Fe6GaGe (P-6m2) (-3% biaxial strain in the (0001) plane) was studied in SCAN, where its reflectance at 589 nm equals 59.20 %, its refractive index at 589 nm equals 3.401, its extinction coefficient at 589 nm equals 3.739, its refractive index at 193 nm equals 2.040 and its extinction coefficient at 193 nm equals 1.917. monoclinic S₃Zr₂ (#12) (-2.25% uniaxial strain along [100]) was studied in r2SCAN, where its reflectance at 589 nm equals 32.75 %, its refractive index at 589 nm equals 1.417, its extinction coefficient at 589 nm equals 1.609, its refractive index at 193 nm equals 2.279 and its extinction coefficient at 193 nm equals 1.705. NiAs-type scandium monotelluride (#194) was studied in PBEsol, where its reflectance at 589 nm equals 28.95 %, its refractive index at 589 nm equals 2.248, its extinction coefficient at 589 nm equals 1.451, its refractive index at 193 nm equals 1.742 and its extinction coefficient at 193 nm equals 2.277. Within MVS, hexagonal ordered TiP₀.₅Sb₀.₅ (#194) (+2% uniaxial strain along [11-20]) is found to have a reflectance at 589 nm of 43.15 %, a refractive index at 589 nm of 3.086, an extinction coefficient at 589 nm of 2.240, a refractive index at 193 nm of 1.889 and an extinction coefficient at 193 nm of 1.993.